crystal  symmetry  system  theory  remark  result
anti-Ruddlesden-Popper Na4OI2(100)  -  6.9 Å thick layer  HISS  -  ionization potential 5.80 eV
GaRuV  No. 107  manganese-for-vanadium substitution, 1 in every 9 substituted  DFT-PBEsol  -  density of electronic states g(E) within roughly 0.4 eV on either side of the Fermi level 0.652 states/eV per atom; spin polarization near EF 1.01 %; net spin magnetization integrated over the cell 0.975 μ_B; maximum spin magnetic moment on a single atom 1.810 μ_B
GaBi3O6  No. 14  -  DFT-HSE06  -  calculated energy gap 3.09 eV
Ru2TaZrBa4O12  No. 166  -  BEEF-vdW  -  density of electronic states g(E) within roughly 0.4 eV on either side of the Fermi level 0.274 states/eV per atom; spin polarization near EF -81.88 %; maximum spin magnetic moment on a single atom 1.066 μ_B
AlGa5InSb7  No. 8  neutral vacancy on the gallium sublattice (site 5 of 5), 42-atom supercell  DFT (LDA)  doubtful: the moment doesn't fit the electron count, so bands are partly filled on this k-mesh  net spin magnetization integrated over the cell 0.573 μ_B; maximum spin magnetic moment on a single atom 0.109 μ_B
Ti3Hf3GeSi2  No. 157  zirconium-for-hafnium substitution, 1 in every 9 substituted  r2SCAN+SOC  doubtful: it includes the strain energy of another functional's geometry  ΔE_sub -0.16 eV
Zn4Ni2Y  No. 139  -  DFT-PBEsol  -  formation energy -0.30 eV per atom
AlGaInSb3  No. 3  silicon-for-indium substitution, 1 in every 4 substituted  PET-OMat-S (machine-learned potential)  -  ΔE_sub 0.97 eV